1. tetragonal BiSeO in I4/mmm, tetragonal: r2SCAN ΔEf -0.85 eV/atom
2. V4CN3 in Cmm2: revTPSS (remark: doubtful: it includes the strain energy of another functional's geometry) ΔEf -0.99 eV/atom
3. orthorhombic Lu₂Ni₂Al in Immm, orthorhombic: r2SCAN ΔEf -0.59 eV/atom
4. orthorhombic zinc tin nitride in Pna2₁, orthorhombic: r2SCAN ΔEf -0.09 eV/atom
5. tetragonal ordered TiGe₀.₅Si₁.₅ in P4/nmm, tetragonal: r2SCAN ΔEf -0.27 eV/atom
6. LaAlBr6 in Fm-3m: PBEsol+SOC ΔEf -1.53 eV/atom
7. trigonal Sn₆SiC in P3m1, trigonal: optB88-vdW ΔEf 0.52 eV/atom
8. cubic MgHfIrAl in F4̄3m, cubic: r2SCAN ΔEf -0.71 eV/atom
9. monoclinic Mg₃Zr₂TiN₆ in C2/m, monoclinic: r2SCAN ΔEf -1.57 eV/atom
10. rhombohedral LiK₂BiCl₆ in R3, rhombohedral: PBEsol ΔEf -1.61 eV/atom
11. trigonal NbRuC in P3m1, trigonal: HSE06 (remark: doubtful: it includes the strain energy of another functional's geometry) ΔEf -0.16 eV/atom
12. rhombohedral Mo₂GaC in R3m, rhombohedral: HSE06 ΔEf -0.15 eV/atom
13. monoclinic InAlTe₃ in P2₁/m, monoclinic: PBEsol ΔEf -0.28 eV/atom
14. BaF2 in P63/mmc: PBEsol ΔEf -3.79 eV/atom; vs measured: BaF2 (Fm-3m): formation enthalpy = -4.16 eV/atom (298 K)
15. rhombohedral SrCrF₆ in R3̄m, rhombohedral: LDA (remark: doubtful: it includes the strain energy of another functional's geometry) ΔEf -3.25 eV/atom
16. monoclinic Rb₂KNa₃F₆ in C2, monoclinic: PET-MAD-S 1.6 (machine-learned potential) ΔEf -2.89 eV/atom
17. GaO in Immm: GAM ΔEf -1.43 eV/atom
18. InGa6Sb7 in R3m: AM05 (remark: doubtful: it includes the strain energy of another functional's geometry) ΔEf -0.12 eV/atom
19. orthorhombic HfNb₃CN₃ in Amm2, orthorhombic: TM (remark: doubtful: it includes the strain energy of another functional's geometry) ΔEf -1.23 eV/atom
20. rhombohedral Ag₃SF in R3, rhombohedral: PBEsol+D3 ΔEf -0.44 eV/atom
21. hexagonal tantalum monosulfide (TaS) in P6₃/mmc, hexagonal: mBEEF ΔEf -0.59 eV/atom
22. Zr3Ir2PdAl3 in P-62m: r2SCAN ΔEf -0.97 eV/atom
23. CaAuSb in P63mc: HSE06 ΔEf -0.89 eV/atom
24. orthorhombic NbV₃Ni₈ in Immm, orthorhombic: rVV10 (remark: doubtful: it includes the strain energy of another functional's geometry) ΔEf -0.20 eV/atom